Computed values

At the r²SCAN+rVV10 level, the polar Pca2₁ phase of HfO2 with 6.25 cat.% Dy and compensating vacancies on 1.56% of O sites (cell and ions relaxed to zero stress, single Hf30Dy2O63 SQS cell) shows a mean Born effective charge of Dy of 3.97 e, a mean Born effective charge of Hf of 5.17 e and a mean Born effective charge of O of -2.59 e.
At the r²SCAN+rVV10 level, monoclinic (P21/c) Hf0.5Zr0.5O2 with Dy on 18.8% of the cation sites and compensating vacancies on 4.69% of the O sites (stress-free, one quasi-random Hf13Zr13Dy6O61 cell) shows a mean Born effective charge of Dy of 3.90 e, a mean Born effective charge of Hf of 5.13 e, a mean Born effective charge of Zr of 5.11 e and a mean Born effective charge of O of -2.57 e.